Computed values

tetragonal Ni11Ge2Se4 (space group P4mm) | r²SCAN+rVV10 | first-neighbor distance r(Ni–Se): 2.27 angstrom | first-neighbor distance r(Ni–Ge): 2.47 angstrom | smallest nickel–nickel separation d_min: 2.48 angstrom
C14H14O4 (space group P21) | r²SCAN+rVV10 | first-neighbor distance r(C–H): 1.08 angstrom | first-neighbor distance r(C–O): 1.21 angstrom | smallest carbon–carbon separation d_min: 1.39 angstrom
monoclinic calcium cadmium chloride (Ca2CdCl6) (space group C2/m) | r²SCAN+rVV10 | first-neighbor distance r(Cd–Cl): 2.63 angstrom | first-neighbor distance r(Ca–Cl): 2.72 angstrom
WC-type zirconium monosulfide | r²SCAN | first-neighbor distance r(Zr–S): 2.64 angstrom
orthorhombic thallium neptunium fluoride (Tl2NpF6) (space group Cmcm) | r²SCAN+U | first-neighbor distance r(Np–F): 2.22 angstrom | first-neighbor distance r(Tl–F): 2.85 angstrom
Tl2PbNp3S8 (space group R3m) | r²SCAN+rVV10 | first-neighbor distance r(Np–S): 2.65 angstrom | first-neighbor distance r(Pb–S): 2.73 angstrom | first-neighbor distance r(Tl–S): 2.92 angstrom
Rb2CdU2Te6 (space group C2/m) | r²SCAN+rVV10 | first-neighbor distance r(U–Te): 3.05 angstrom | first-neighbor distance r(Cd–Te): 3.07 angstrom | first-neighbor distance r(Rb–Te): 3.63 angstrom
tetragonal Sc-Ir-Al compound ScIr4Al3 (space group P4/mmm) | r²SCAN | first-neighbor distance r(Ir–Al): 2.60 angstrom | first-neighbor distance r(Sc–Ir): 2.68 angstrom
BaSn2F10 (space group C2/c) | r²SCAN | first-neighbor distance r(Sn–F): 1.93 angstrom | first-neighbor distance r(Ba–F): 2.70 angstrom
monoclinic lithium tantalum oxide (Li3Ta12O31) (space group Pm) | r²SCAN | first-neighbor distance r(Ta–O): 1.87 angstrom | first-neighbor distance r(Li–O): 1.91 angstrom
trigonal Sr-Mg-In compound Sr2Mg12In7 (space group P-3) | r²SCAN | first-neighbor distance r(Mg–In): 2.93 angstrom | first-neighbor distance r(Sr–In): 3.52 angstrom
orthorhombic magnesium nickel platinum oxide (MgNiPt2O6) (space group Cmmm) | r²SCAN+U | first-neighbor distance r(Ni–O): 1.84 angstrom | first-neighbor distance r(Pt–O): 2.01 angstrom | first-neighbor distance r(Mg–O): 2.11 angstrom
monoclinic cesium lanthanum hafnium selenide (Cs2La2HfSe6) (space group C2/m) | r²SCAN+rVV10 | first-neighbor distance r(Hf–Se): 2.70 angstrom | first-neighbor distance r(La–Se): 3.00 angstrom | first-neighbor distance r(Cs–Se): 3.57 angstrom
monoclinic C11H10Br2O3 (space group P2_1) | r²SCAN+rVV10 | first-neighbor distance r(H–O): 0.97 angstrom | first-neighbor distance r(C–H): 1.08 angstrom | first-neighbor distance r(C–O): 1.22 angstrom | smallest carbon–carbon separation d_min: 1.33 angstrom | first-neighbor distance r(C–Br): 1.87 angstrom
tetragonal Y-Sc-Fe compound YSc2Fe (space group P4/mmm) | r²SCAN | first-neighbor distance r(Sc–Fe): 2.77 angstrom | smallest yttrium–yttrium separation d_min: 3.28 angstrom
SrNpO3 (space group Imma) | r²SCAN | first-neighbor distance r(Np–O): 2.23 angstrom | first-neighbor distance r(Sr–O): 2.49 angstrom